DFT results

crystal, space group, system, method, result, lab value
Ir2EuGeAs, P4/nmm, -, r²SCAN, elastic shear modulus 63 GPa; elastic modulus 158 GPa, -
Ni4MgPrH4, Pmn21, -, r²SCAN, calculated density 6.61 g/cc; E_hull (compound itself excluded from the hull) 84 meV per atom; Fermi-level density of states 0.20 per eV per atom, -
PdZr, Cmcm, (001)-oriented surface, r²SCAN, surface energy γ 1.84 J/m2, -
CsBaAu3Sb2, R-3m, -, HSE06, calculated E_gap 0.31 eV, -
CsAs4O6F, Amm2, -, rev-vdW-DF2, net spin moment 0.00 Bohr magnetons per atom, -
CrSrKF6, P31c, -, r²SCAN+U, E_f -3.47 eV per atom, -
LiCoC2O6, P-31c, NSP calculation, r²SCAN, E_f -1.55 eV per atom, -
RuLiAs, P4/nmm, -, r²SCAN, E_f -0.59 eV per atom, -
beryllium aluminate, P63mc, -, PBE0, E_f -3.07 eV per atom, "BeAl2O4 (chrysoberyl, Pnma): formation enthalpy -2300.8 kJ/mol (298.15 K)"
MgCuSn, F-43m, -, PBE, E_f -0.18 eV per atom, -
AgCsBr3, Cmc21, -, r²SCAN, calculated density 4.80 g/cc; E_hull (compound itself excluded from the hull) 17 meV per atom; cohesive energy E_c 2.59 eV per atom; Fermi-level density of states 0.10 per eV per atom, -
Ta2FeSe6, P63/mcm, -, HSE06, calculated E_gap 1.55 eV, -